Computed values

At the GGA-PBEsol level, rocksalt ZnO shows a shear modulus (Hill average) of 69.88 GPa, a Young's modulus (Hill average) of 186.7 GPa, an elastic constant C11 of 259.6 GPa, an elastic constant C12 of 154.4 GPa and an elastic constant C44 of 84.50 GPa. In the lab, ZnO (P63mc) shows a shear modulus of 44.2 GPa and a Young's modulus of 125 GPa (ceramic, approximate, extrapolated to zero porosity, ultrasonic velocity).
At the GGA-PBEsol level, antifluorite K2Te shows a shear modulus (Hill average) of 6.98 GPa, a Young's modulus (Hill average) of 18.08 GPa, an elastic constant C11 of 24.59 GPa, an elastic constant C12 of 9.91 GPa and an elastic constant C44 of 6.74 GPa.